First-principles data

At the DFT-r2SCAN level, KPt$_3$IrO$_8$ (space group R$\bar{3}$m) shows a formation energy of -0.8 eV/atom.
At the DFT-r2SCAN level, La3Ru2Rh4Ga9 (space group Cmmm) shows a formation energy of -0.7 eV/atom.
According to DFT-r2SCAN, MgIn$_2$S$_4$ (space group P3m1) has a formation energy of -1.0 eV/atom.
According to DFT-r2SCAN, W$_3$NiB$_3$ (space group Cmcm) has a formation energy of -0.4 eV/atom.